Computed values

| formula | space group | system | method | remark | energy of formation [eV] |
|---|---|---|---|---|---|
| NbRe3S4Te4 | R3m | neutral Te vacancy (next to 3 Re), 24-atom cell, from the pure elements | GGA-PBE | - | 2.59 |
| Al2AsSb | R3m | neutral As vacancy (V_As), 28-atom supercell, elemental reference states | GGA-PBEsol | - | 3.68 |
| CsOs2O6 | I41/amd | neutral Os self-interstitial (Os_i), 36-atom supercell, elemental reference states | r2SCAN meta-GGA | doubtful | 3.62 |
| erniggliite (Tl2As2SnS6) | - | neutral S vacancy (V_S), 33-atom supercell, elemental reference states | GGA-PBE | - | 1.14 |
| Si | Ia-3 | neutral N interstitial, 32-atom cell, from the pure elements | PET-OMat-S (machine-learned potential) | - | -0.09 |
| Ga3AlAs4 | P3m1 | neutral As vacancy (site 1 of 4), 32-atom cell, from the pure elements | GGA-PBEsol | - | 3.53 |
| ScCuS2 | P3m1 | neutral Sc vacancy, 36-atom cell, from the pure elements | PW91 | doubtful: it includes the strain energy of another functional's geometry | 6.16 |
| InAl5As6 | P1 | neutral interstitial Li (Li_i), 24-atom supercell, elemental reference states | PET-OMat-S (machine-learned potential) | - | -0.11 |
| In3PAs2 | I-4m2 | neutral In on the P site (In_P), referenced to the elemental phases, 30 atoms per supercell, biaxial ε∥ = -1.5% in (001) | revPBE | doubtful: it includes the strain energy of another functional's geometry | 2.72 |
| MgAl2 | Cmmm | neutral Al vacancy (V_Al) (site 2 of 3), supercell of 36 atoms, under magnesium-rich conditions | r2SCAN+rVV10 | doubtful: it includes the strain energy of another functional's geometry | 0.79 |
| CuPt-ordered Ga2PAs | - | neutral Ga self-interstitial (Ga_i), 28-atom supercell, elemental reference states | DFT-LDA | doubtful: it includes the strain energy of another functional's geometry | 2.41 |
| boron phosphide | P-6m2 | neutral B on the P site (B_P) (site 2 of 2), supercell of 36 atoms, under phosphorus-rich conditions | GGA-PBE | doubtful: it includes the strain energy of another functional's geometry | 2.34 |
| magnesium oxide | I4/mmm | neutral interstitial Li (Li_i), -1.2% biaxial (001) strain, 32-atom supercell, Mg-rich conditions | GGA-PBE | - | 5.38 |
| Ge7SeTe6 | R3 | neutral Ge on the Te site (Ge_Te) (site 1 of 2), 28-atom supercell, elemental reference states | MACE-MPA-0 (machine-learned potential) | - | 1.20 |
| Al2Se3 | Cc | neutral Se vacancy (site 1 of 3), 30-atom cell, Al-rich | MACE-MPA-0+D3(BJ) (machine-learned potential) | - | 1.05 |
| La5Sn3 | P63/mcm | neutral La vacancy (V_La) (15-fold site), supercell of 32 atoms, under lanthanum-rich conditions | GGA-PBEsol | - | 2.23 |
| ε-Ti2N | P42/mnm | neutral Ti vacancy, 24-atom cell, N-rich | GGA-PBEsol | - | 1.86 |
| OsPt4 | R-3m | neutral Pt vacancy (V_Pt) (next to 12 Pt), supercell of 35 atoms, under platinum-rich conditions | r2SCAN meta-GGA | - | 0.91 |
| In2SeS | Cm | neutral In vacancy (V_In) (site 1 of 6), 36-atom supercell, elemental reference states | SevenNet-l3i5+D3(BJ) (machine-learned potential) | - | 2.21 |
| barium titanate | Pm | neutral Ba self-interstitial (Ba_i), 30-atom supercell, elemental reference states | RPBE | doubtful: it includes the strain energy of another functional's geometry | 8.52 |
| WMo2Si6 | C222 | neutral Si vacancy (V_Si) (next to 2 Mo, 5 Si and 3 W), 36-atom supercell, elemental reference states | PET-OMAD-S (machine-learned potential) | - | 1.04 |
| C54 titanium disilicide | Fddd | neutral Ti vacancy (V_Ti), supercell of 36 atoms, under titanium-rich conditions | DFT-LDA | doubtful: it includes the strain energy of another functional's geometry | 4.17 |
| L10 PtFe | P4/mmm | neutral H interstitial, 32-atom cell, Pt-rich | rSCAN | not the ground state; doubtful: it includes the strain energy of another functional's geometry | 0.77 |
| anti-NiAs-type niobium nitride | - | neutral N vacancy (V_N), supercell of 36 atoms, under nitrogen-rich conditions | SevenNet-l3i5 (machine-learned potential) | - | 1.88 |